DFT results

Q: What does r2SCAN give for Li4HfRuO6 (space group C2)?
A: The cell volume per atom is 9.5 A^3/atom.

Task: estimate the r2SCAN+U result for barium chromate(V) (space group No. 5).
Answer: Cr local moment 0.77 μB

Task: estimate the r2SCAN result for La6Ni2Ga (space group No. 71).
Answer: Ga 4s PDOS per atom integrated over occupied states 1.2, centroid of the occupied Ga 4s PDOS (EF = 0) -6.00 eV, Ga 4p PDOS per atom integrated over occupied states 2.1 and centroid of the occupied Ga 4p PDOS (EF = 0) -1.46 eV

Q: What does HSE06 give for Na4In3AlS8 (space group No. 166)?
A: The theoretical VBM–CBM gap is 2.73 eV.

Task: estimate the r2SCAN+rVV10 result for Tl3Bi2NpTe6 (space group No. 12).
Answer: hole effective mass at 8 degrees from the crystallographic c direction 0.57 m_e, effective hole mass along a direction tilted 8° from the normal to the b–c plane 0.91 m_e and m*h,b 1.5 m_e

Task: estimate the r2SCAN+rVV10 result for Sr8NiAg2 (space group No. 12).
Answer: μ_0M_s 0.002 T and spin polarization at EF -23 %

Q: What does r2SCAN give for YPd2Cu2Ag (space group No. 44)?
A: The C_abs/V of a small sphere in water (400–700 nm) is 19 μm²/μm³ and the C_abs/V of a small sphere in water (700–1350 nm) is 4.0 μm²/μm³.

Task: estimate the r2SCAN result for La2Cu4AgAl3 (space group No. 115).
Answer: average atomic basin volume of lanthanum from Bader analysis 22.4 Å^3, average atomic basin volume of copper from Bader analysis 21.3 Å^3, average atomic basin volume of silver from Bader analysis 20.9 Å^3 and average atomic basin volume of aluminum from Bader analysis 13.1 Å^3

Q: What does r2SCAN give for copper monoxide (space group No. 87)?
A: The mean Cu spin magnetic moment including the spin polarization it induces is 0.78 μB.

Task: estimate the r2SCAN result for MgPt6Al (space group P4/mmm).
Answer: cell volume per atom 14.9 A^3/atom

Task: estimate the r2SCAN result for Mg4Ag2In3 (space group No. 2).
Answer: Bader partial charge averaged over Mg sites 1.47 e, Bader partial charge averaged over Ag sites -1.28 e and Bader partial charge averaged over In sites -1.11 e

Task: estimate the r2SCAN+rVV10 result for Y4BiSb2As (space group No. 10).
Answer: elastic modulus c44 58.3 GPa, elastic modulus c55 58.1 GPa, elastic modulus c66 43.9 GPa, elastic modulus c15 -19.4 GPa, elastic modulus c25 19.4 GPa and elastic modulus c35 0.2 GPa

Task: estimate the r2SCAN result for Co5PdPt2 (space group I4/mmm).
Answer: cell volume per atom 12.7 A^3/atom

Q: What does r2SCAN give for titanite-type CaSi2O5 (space group C2/c)?
A: The CBM effective mass is 0.48 m_e.

Task: estimate the r2SCAN+U result for Fr2LiMnO4 (space group No. 36).
Answer: hole effective mass along a 2.3 m_e and m*h,b 11 m_e

Q: What does r2SCAN give for La4Zn3In (space group R-3m)?
A: The C_abs/V of a small sphere in water (400–700 nm) is 19 μm²/μm³ and the C_abs/V of a small sphere in water (700–1350 nm) is 4.8 μm²/μm³.

Task: estimate the r2SCAN+rVV10 result for Ba3ZrP3 (space group No. 64).
Answer: formation energy from the elements -1.28 eV per atom

Q: What does r2SCAN+rVV10 give for YAgP2Se6 (space group No. 163)?
A: The cell volume per atom is 25.5 A^3/atom.

Q: What does r2SCAN give for Na2AuF8 (space group No. 12)?
A: The total spin magnetic moment with spin-orbit coupling is 1.00 μB per formula unit.

Task: estimate the r2SCAN result for Zr3Pd4Ga4 (space group No. 71).
Answer: L* 80, CIE a* 0.00, yellowness (b*) 5 and CIELAB chroma C* 5

Q: What does r2SCAN give for PtCu4Ga (space group P-3m1)?
A: The real part of the dielectric function at 633 nm is -11 and the imaginary part of the dielectric function at 633 nm is 9.4.

Q: What does HSE06 give for TiP4O12 (space group No. 15)?
A: The theoretical direct band gap is 3.72 eV and the theoretical Eg (with SOC) is 3.66 eV.

Q: What does r2SCAN give for Ru2AlGe (space group No. 123)?
A: The Ru-4d N(EF) per eV per Ru atom is 0.67, the Al-3p N(EF) per eV per Al atom is 0.097, the Ge-4s N(EF) per eV per Ge atom is 0.021 and the Ge-4p N(EF) per eV per Ge atom is 0.092.

Task: estimate the r2SCAN result for Li3BaReN3 (space group No. 148).
Answer: average atomic basin volume of lithium from Bader analysis 3.2 Å^3, average atomic basin volume of barium from Bader analysis 23.0 Å^3, average atomic basin volume of rhenium from Bader analysis 16.5 Å^3 and average atomic basin volume of nitrogen from Bader analysis 17.9 Å^3